crystal  space group  functional  result
cubic MnFe3  Pm-3m, cubic  PET-OMat-S (machine-learned potential)  shear modulus (VRH average) 68.84 GPa; Young's modulus (Voigt–Reuss–Hill average) 142.2 GPa; C11 82.50 GPa; C12 34.80 GPa; C44 135.0 GPa; Poisson's ratio νH in the Hill approximation 0.033
trigonal VNb3C2P2  P3m1, trigonal  PET-MAD-S 1.6 (machine-learned potential)  shear modulus (VRH average) 131.0 GPa; Young's modulus (Voigt–Reuss–Hill average) 326.6 GPa; C11 341.3 GPa; C12 129.5 GPa; C13 150.8 GPa; C33 397.9 GPa
tetragonal ZnHg4Se4Te  I-4m2, tetragonal  MACE-MPA-0 (machine-learned potential)  shear modulus (VRH average) 14.41 GPa; Young's modulus (Voigt–Reuss–Hill average) 38.70 GPa; C11 64.61 GPa; C12 21.88 GPa; C13 36.33 GPa; C33 51.35 GPa
monoclinic K2Na2ZrS3Se  Cm, monoclinic  PET-OMat-S (machine-learned potential)  shear modulus (VRH average) 5.61 GPa; Young's modulus (Voigt–Reuss–Hill average) 15.01 GPa; Poisson's ratio νH in the Hill approximation 0.339; longitudinal wave speed cL in a polycrystal 3.393 km s⁻¹; transverse acoustic velocity vT in polycrystalline form 1.675 km s⁻¹; elastic Debye temperature θD 169.4 K